Ta₃W₁₃ (Amm2), Hf on the Ta site (next to 2 Ta and 6 W), 1 of 6 replaced; r²SCAN+SOC (remark: doubtful: it includes the strain energy of another functional's geometry); substitutional energy: 0.59 eV
In₂PAs (Cm), (010)-oriented surface, 8.5 Å thick film; r²SCAN; valence band maximum below the vacuum level: 5.30 eV
HfZr3Al2C2 (P3m1), neutral C interstitial, 32-atom cell, from the pure elements; GGA-PBEsol; E_f: 0.86 eV
In₃PSb₂ (P3̄m1), (112̄0)-oriented surface, 6.0 Å thick film; GGA-PBEsol; E_vac − E_F: 4.17 eV
Fr3TeSe (P3), Cl substituting for Se, 1 in 6; TM (remark: doubtful); net spin magnetisation per cell: 0.281 μ_B; maximum local spin moment: 0.043 μ_B
Ti2VAu (P42/mmc), neutral V vacancy, 32-atom cell; GGA-PBEsol (remark: doubtful); average DOS within approximately ±0.4 eV of the Fermi level: 1.053 states/eV per atom; DOS spin polarization near E_F: -0.01 %; net spin magnetisation per cell: 2.137 μ_B; maximum local spin moment: 1.157 μ_B
Zr3PbO8 (I-42m), neutral O vacancy (3-fold site), 24-atom cell, from the pure elements; SCAN+rVV10 (remark: doubtful: it includes the strain energy of another functional's geometry); E_f: 2.51 eV
Zr2ZnN (P63/mmc), neutral Zr vacancy, 32-atom cell, from the pure elements; rMS-RPBEl (remark: doubtful: it includes the strain energy of another functional's geometry); E_f: 3.38 eV
Ba2Pd6GeAs (R-3m); r²SCAN; mean atomic volume: 21.8 Å^3/atom
zinc monoxide, P on the Zn site, 1 of 24 replaced; r²SCAN+rVV10; substitutional energy: 2.64 eV
nickel(II) aluminate (I4₁/amd), Na on the Ni site, 1 of 4 replaced; HSE06; average DOS within approximately ±0.4 eV of the Fermi level: 0.009 states/eV per atom; net spin magnetisation per cell: 7 μ_B; maximum local spin moment: 2.089 μ_B
ScRu₄Sn₆ (I4̄2m); r²SCAN; lattice parameter a: 6.817 Å; unit-cell parameter c: 9.795 Å; density: 8.475 g/cm3; mean nearest-neighbour distance: 2.636 Å; closest atom–atom distance: 2.571 Å
MgY₃N (R3̄c), (101̄0)-oriented surface, 7.9 Å thick film; r²SCAN; surface energy: 1.27 J m⁻²
Sc₃InCr₂O₁₂ (Amm2); DD-r²SCANH; absorption edge at α = 10 μm⁻¹: 4.136 eV; power reflection coefficient at 589 nm: 15.39 %; refractive index n (λ = 589 nm): 2.291; extinction coefficient at 589 nm: 0.000; refractive index n (λ = 193 nm): 1.920; extinction coefficient at 193 nm: 0.981
Ga₃Bi (P4mm); LDA; average DOS within approximately ±0.4 eV of the Fermi level: 0.452 states/eV per atom
CaPt₂O₄ (P4₂/mmc), Sb on the Pt site, 1 of 8 replaced; GGA-PBEsol; average DOS within approximately ±0.4 eV of the Fermi level: 0.546 states/eV per atom
WAlO₄ (C2/m), Se on the W site, 1 of 6 replaced; r²SCAN; substitutional energy: 5.99 eV
Cd₃Zn₂S₂Se₃ (R3m), (112̄0)-oriented surface, 4.1 Å thick film; HSEsol; calculated band gap: 3.08 eV
Sr₂IrGaO₆ (C2/m), neutral Sr-site vacancy, 30-atom supercell, referenced to the pure elements; r²SCAN (remark: doubtful: two programs disagree under PBEsol); E_f: 7.28 eV
cadmium(II) telluride (Pnma), (110)-oriented surface, 7.9 Å thick film; r²SCAN; valence band maximum below the vacuum level: 5.42 eV; vs lab value: CdTe (F-43m): ionisation energy 5.79 eV (single crystal, (110) face, 1x1 surface)
MgGa12 (Im-3), (001) surface, 11.6 Å film; mTASK; average DOS within approximately ±0.2 eV of the Fermi level: 0.365 states/eV per atom
Ta₂Co₃Si (P6₃/mmc), (101̄0)-oriented surface, 4.2 Å thick film; r²SCAN; calculated band gap: 0.00 eV
Mg₂Cd₂STe₃ (Cm), (010)-oriented surface, 6.7 Å thick film; r²SCAN+D4; valence band maximum below the vacuum level: 5.77 eV
Zr5CN4 (Immm), neutral Zr vacancy (site 3 of 3), 30-atom cell; GGA-PBEsol; average DOS within approximately ±0.4 eV of the Fermi level: 0.262 states/eV per atom